DFT results

Formula, Space group, System, Functional, Remark, Result, measured
CsLi2Br3, #115, -, HSE, doubtful, hole mass (harmonic mean over directions) 1.732 m_e, -
SnPt2Se6, #12, -1% uniaxial strain along [010], HSE06+D3(BJ), -, theoretical smallest direct gap 1.614 eV, -
BaPt2P, #141, -, PET-OMat-S (machine-learned potential), -, bulk modulus 81 GPa, -
PbMg3SeTe3, #25, -, HLE17, -, mean electron mass 0.72 electron masses, -
Nb3Mo2Co, #65, -, MACE-MPA-0 (machine-learned potential), -, volume 16.2 Å³ per atom, -
CdSc2O4, #111, -, MACE-MPA-0 (machine-learned potential), -, shear modulus (Hill average) 24.08 GPa; Young's modulus (Hill average) 64.81 GPa; elastic constant C11 94.11 GPa; elastic constant C12 73.66 GPa; elastic constant C13 54.66 GPa; elastic constant C33 83.75 GPa, -
PdNiCuSn, #47, +1.2% shear strain between [001] and [010], MACE-MPA-0 (machine-learned potential), -, lowest optical phonon at the zone centre (negative if imaginary) 99.48 cm⁻¹, -
L12 FePd3, Pm-3m, "-2.4% uniaxial strain along [110], other dimensions held", HISS, "doubtful: the run may have ended in a false, metastable or unconverged electronic or spin state", density of states within about 0.2 eV of the Fermi level 0.299 states/eV per atom; spin polarisation near the Fermi level -53.64 %; largest spin moment on one atom 3.913 μB; energy relative to the unstrained cell 7.724 meV/atom, "unstrained FePd3 (Pm-3m): ordered moment = 3 μB (for Fe, atomically ordered, neutron diffraction)"
MnCo2Zn3, #65, +1% biaxial strain in the (001) plane, r²SCAN, -, density of states within about 0.2 eV of the Fermi level 0.489 states/eV per atom; spin polarisation near the Fermi level -50.71 %; largest spin moment on one atom 3.457 μB, -
LaFeCuAl5, #44, +4.5% shear strain between [001] and [010], HSE, -, density of states within about 0.2 eV of the Fermi level 0.338 states/eV per atom; energy relative to the unstrained cell 6.161 meV/atom; shear stress 2.507 GPa, -
MnPt7, #166, -, PET-OMat-S (machine-learned potential), -, energy of formation -0.19 eV per atom, -
Fe2Ni3Cu, #123, -0.75% biaxial strain in the (110) plane, SevenNet-0 (machine-learned potential), -, volume 11.4 Å³ per atom, -
Zr3Ni4Ge2Si2, #71, -, PET-OMat-S (machine-learned potential), -, lowest optical phonon at the zone centre (negative if imaginary) 96.47 cm⁻¹, -
CoCu2Sn4, #12, -, HSE12, -, theoretical band gap 0.00 eV, -
Sc2InTe, R-3m, -, HSE, -, elastic Debye temperature 263.0 K, -
Pb5SnS6, #10, -, HSE12s, -, theoretical smallest direct gap 0.406 eV, -